Calculated properties

Σ3(111) Mo bicrystal with C inserted at grain-boundary interstitial site 1 (3× supercell) by PET-MAD (a learned potential) => grain boundary segregation energy per defect -1.57 eV, grain boundary energy per unit area 1.31 J/m2, excess volume per unit area 0.272 angstrom
Si-site S at the junction of amorphous Ti0.50Si0.50 with Si (wide sample no. 8, plane 1, site no. 6, local environment: 6 Ti, 3 Si) by PET-MAD (a learned potential, unrelaxed) => segregation energy relative to the bulk -0.867 eV
Σ5(310) copper grain boundary with sulfur segregated to interstitial site 1 in a 2-fold supercell by r2SCAN (our DFT code, relaxing) => grain boundary segregation energy per defect -0.739 eV, grain boundary energy per unit area 0.683 J/m2, excess volume per unit area 0.593 angstrom, specific resistance 0.4543 fΩ m²
O2/Pd(111) system at 1/2 ML O precoverage by the mean of r2SCAN and BEEF-vdW (remark: may be unconverged) => surface work function φ prior to O2 adsorption 6.43 eV
Se for Si in the film (site 15, with 5 Ti and 2 Ge as neighbours) at a contact of amorphous Ti0.50(Si,Ge)0.50 on Si0.5Ge0.5, wide sample 9 by PET-MAD (a learned potential, unrelaxed) => segregation energy relative to the bulk -1.90 eV
(10-11) grain boundary in Ru with interstitial O at site 2 and substitutional O at the tight site by PET-MAD (a learned potential) => grain boundary segregation energy per defect -1.48 eV, grain boundary energy per unit area -3.19 J/m2, excess volume per unit area 1.07 angstrom
H3Sn–NH2 bond insertion by SnCl(PH2) by ωB97M-V (Psi4, def2-TZVPD) => binding energy (BE) of the intermediate complex 104.40 kJ mol⁻¹, energy of the insertion transition state relative to the free reactants -2.82 kJ mol⁻¹, Δ_rE -87.78 kJ mol⁻¹
C migration along the NH–Si⁴⁺–O path (NH replacing O) at the Si(110)/SiO2 interface under -5.0% strain (model A, around site 8, Si–O–Si angles of 129° and 153°) by PET-MAD (a learned potential) => form. energy w.r.t. the atom in c-Si 3.14 eV, site energy difference (final site minus initial site) 1.79 eV
a Σ27(552) grain boundary in Mo with S in hole 1 and S for its tight atom by LDA (SIESTA, on a learned potential's structure, single-ζ) => specific resistance 1.090 fΩ m²
O adsorbed on a Re/Pt/Re(0001) sandwich structure strained by -3.8% by r2SCAN (our DFT code) (remark: may be unconverged) => work function change at 1/4 ML 0.01 eV
substitutional selenium impurity at the amorphous-Mo0.33Si0.67-on-Si contact (sample 1, atomic plane 1, Si site 1, first shell of 1 Mo and 4 Si) by a tunnelling model on HSE06 with spin–orbit coupling => log₁₀[ρ_c/(Ω cm²)] -8.51
silicon diffusion via Si⁰-Si²⁺-O at the +5.0% strained SiO2/Si(111) interface (model A, entry 71, Si-Si bond length 2.41 Å, Si-O-Si bond angle 148°) by PET-MAD (a learned potential) => form. energy w.r.t. the atom in c-Si 2.19 eV, diffusion barrier 0.981 eV